Computed values

tetragonal zirconium titanate (P4̄m2, #115), at 8 GPa / DFT-PBE (remark: doubtful) / electron band mass: 0.99 m_e
cubic perovskite cesium lead bromide, +3% uniaxial strain along [110], other dimensions held / DFT (LDA) (remark: doubtful: the result may have an error that comes from the set-up or the analysis) / electron band mass: 0.21 m_e
trigonal YScGaN₃ (P3m1, #156) / r²SCAN+D3(BJ) / electron band mass: 0.38 m_e
SnSiC2 (P3m1) / DFT-PBE / electron band mass: 0.41 m_e
orthorhombic HfPtS₂Se₂ (Imm2, #44) / DFT-PBEsol (remark: doubtful: the gap is so narrow that the bands may be inverted) / electron band mass: 0.38 m_e
orthorhombic SnGeSi₂O₈ (Immm, #71), +1% uniaxial strain along [100] / DFT-PBEsol / electron band mass: 0.30 m_e
orthorhombic BaTiTe₂H₂ (Pmm2, #25) / DFT-PBEsol (remark: doubtful: the gap is so narrow that the bands may be inverted) / electron band mass: 0.55 m_e
KBiO2 (R-3m), on the lattice of RbBiO2 / r²SCAN+SOC / electron band mass: 0.37 m_e
rhombohedral HfGeSi₄N₈ (R3m, #160) / TPSS / electron band mass: 0.33 m_e
Sb4S3Se3 (Pm), +1% uniaxial strain along [010] / PBE+D3(BJ) / electron band mass: 0.46 m_e
Pb2HfSnO6 (Pmm2) / DFT-PBEsol / electron band mass: 0.43 m_e
monoclinic GeSiO₄ (P2, #3), -1.5% uniaxial strain along [001] / DFT-r2SCAN / electron band mass: 0.51 m_e